{"formula": "(010) AgInBi surface", "sg": "Imm2", "case": "t_film = 10.6 Å", "xc": "r2SCAN meta-GGA", "work function Φ [eV]": 4.20}
{"formula": "HfTiSi2", "sg": "Pmn21", "case": "(100) surface, 5.5 Å film", "xc": "GGA-PBEsol", "work function Φ [eV]": 4.01}
{"formula": "(001) orthorhombic CrB surface", "case": "t_film = 5.8 Å", "observed": "CrB (Cmcm): work function 3.03 eV (298 K)", "xc": "WC", "remark": "doubtful", "work function Φ [eV]": 4.55}
{"formula": "(10-10) Na3As-type Na3Sb surface", "case": "t_film = 9.3 Å", "xc": "GGA-PBE", "work function Φ [eV]": 3.13}
{"formula": "TaVS5", "sg": "Pmm2", "case": "nanosheet, 1-layer", "xc": "r²SCAN+D3(BJ)", "remark": "doubtful", "work function Φ [eV]": 5.90}
{"formula": "(010) NiAg2Cu2Al5 surface", "sg": "Cm", "case": "t_film = 6.1 Å", "xc": "r2SCAN meta-GGA", "work function Φ [eV]": 4.66}
{"formula": "GeBi2Se4", "sg": "R3m", "case": "nanosheet, 2 layers thick", "xc": "DFT-LDA", "remark": "doubtful: the k-mesh, or the interpolation on it, may be too coarse", "work function Φ [eV]": 4.67}
{"formula": "VO2", "case": "thin (001)-oriented layer, t ≈ 7 Å, outermost V atoms replaced with Nb", "xc": "revPBE", "work function Φ [eV]": 3.94}
{"formula": "(010) E-phase TiNiSi surface", "case": "t_film = 7.3 Å", "xc": "DFT-LDA", "work function Φ [eV]": 4.56}
{"formula": "(11-20) SrLaGe4 surface", "sg": "P6/mmm", "case": "t_film = 4.4 Å", "xc": "DFT-LDA", "work function Φ [eV]": 3.93}
{"formula": "(0001) hexagonal NbSi2 surface", "case": "t_film = 8.8 Å", "observed": "NbSi2 (P6222): work function 4.19 eV (298 K)", "xc": "r2SCAN meta-GGA", "work function Φ [eV]": 4.00}
{"formula": "(0001) hexagonal TaSi2 surface", "case": "t_film = 6.6 Å", "observed": "TaSi2 (P6222): work function 4.71 eV (298 K)", "xc": "GGA-PBE", "work function Φ [eV]": 4.18}
{"formula": "(11-20) ordered Ta0.5Nb0.5N surface", "sg": "P-6m2", "case": "t_film = 5.9 Å", "xc": "GGA-PBE", "work function Φ [eV]": 3.96}
{"formula": "Pb2SnGeS4", "sg": "Pm", "case": "nanosheet, 2 layers thick", "xc": "rev-vdW-DF2", "remark": "doubtful", "work function Φ [eV]": 2.89}
{"formula": "HfRu", "case": "thin (110)-oriented layer, t ≈ 9 Å, outermost Hf atoms replaced with Al", "xc": "GGA-PBE", "work function Φ [eV]": 4.55}
{"formula": "(110) B2 PdCu surface", "sg": "Pm-3m", "case": "t_film = 14.7 Å", "xc": "GGA-PBEsol", "work function Φ [eV]": 5.16}
{"formula": "(10-10) WC surface", "sg": "P63/mmc", "case": "t_film = 7.6 Å", "observed": "WC (P-6m2): work function 4.3 eV", "xc": "GGA-PBE", "work function Φ [eV]": 4.73}
{"formula": "HfTaS2Te2", "sg": "P2/m", "case": "nanosheet, 1-layer", "xc": "PBE+D3(BJ)", "work function Φ [eV]": 4.64}
{"formula": "NaTl", "case": "thin (001)-oriented layer, t ≈ 8 Å, outermost Na atoms replaced with Rb", "xc": "revPBE+D3(BJ)", "work function Φ [eV]": 1.81}
{"formula": "(100) WIrO4 surface", "sg": "P-421m", "case": "t_film = 6.9 Å", "xc": "GGA-PBEsol", "work function Φ [eV]": 5.21}
{"formula": "TaNbC", "sg": "P3m1", "case": "(11-20) surface, 4.7 Å film", "xc": "r2SCAN meta-GGA", "work function Φ [eV]": 3.46}
{"formula": "(100) BaAl4 surface", "sg": "I4/mmm", "case": "t_film = 6.9 Å", "xc": "r2SCAN meta-GGA", "work function Φ [eV]": 3.65}
{"formula": "(100) RuNiGeSi surface", "sg": "P21", "case": "t_film = 9.4 Å", "xc": "r2SCAN meta-GGA", "work function Φ [eV]": 4.31}
{"formula": "TaNb2C3", "sg": "Immm", "case": "(010) surface, 6.7 Å film", "xc": "GGA-PBEsol", "work function Φ [eV]": 3.56}
{"formula": "(111) Fe3Ge surface", "sg": "Pm-3m", "case": "t_film = 6.2 Å", "xc": "GGA-PBEsol", "work function Φ [eV]": 4.84}
{"formula": "ScB2", "case": "thin (11-20)-oriented layer, t ≈ 8 Å, outermost Sc atoms replaced with Zr", "xc": "GGA-PBE", "work function Φ [eV]": 3.82}
{"formula": "(010) ordered Zr0.5Ti0.5Ge surface", "sg": "Amm2", "case": "t_film = 7.7 Å", "xc": "GGA-PBEsol", "work function Φ [eV]": 3.80}
{"formula": "Bi2InSbTe6", "case": "substitutional lead impurity at the bismuth site (site 1 of 2) in a sheet, 1-in-4 replacement", "xc": "GGA-PBEsol", "remark": "doubtful", "work function Φ [eV]": 4.99}
{"formula": "(0001) Pb3Sn surface", "sg": "P63/mmc", "case": "t_film = 5.6 Å", "xc": "PW91", "work function Φ [eV]": 3.98}
{"formula": "In", "case": "thin (001)-oriented layer, t ≈ 9 Å, outermost In atoms replaced with Al", "xc": "r2SCAN meta-GGA", "remark": "doubtful", "work function Φ [eV]": 4.07}
{"formula": "CuC2N2S2", "case": "nanosheet", "xc": "DFT-LDA", "work function Φ [eV]": 5.71}
{"formula": "LiAu3", "case": "(111) film, about 9 Å thick", "xc": "GGA-PBEsol", "work function Φ [eV]": 4.67}